{"compound": "CH3CHI adsorbate on Ru(0001)", "method": "optB88-vdW//rev-vdW-DF2", "remark": "the same calculation in rev-vdW-DF2 missed its lab check", "formation energy (against CH4(g), HI(g) and H2(g)) [eV]": 2.00}
{"compound": "CH3C(N)NCH2 adsorbate on Cu(111)", "method": "rev-vdW-DF2", "remark": "this method missed its lab check", "formation energy (against CH4(g), NH3(g) and H2(g)) [eV]": 4.55}